Simulation summary

1. Si0.5Ge0.5(100) surface with OH on the Si atom and H on the Ge atom of every dimer, on alternating sides of the dimer row, etch step (*GeH)(*Si)2Si(OH) + HF(g) + H2O(g) → (*GeH)(*Si)SiF(OH) + *SiH + H2O(g) (HF breaking the Si-Si back bond, with H2O as the proton's relay), Si site with initial bond lengths Si–O 1.66 Å, Si–Si 2.35 and 2.36 Å, Si–Ge 2.47 Å, cleavage of the 2.35 Å bond, 1.22 nm² surface cell: HSE06-D3(BJ)//r2SCAN+rVV10 (remark: its k-points omit Γ, so the gap may be too wide; one random arrangement of the alloy) calculated gap of the thin slab with its surface states (before the step) 1.89 eV, highest occupied level of the slab (before the step, relative to vacuum) -4.99 eV, lowest unoccupied level of the slab (before the step, relative to vacuum) -3.10 eV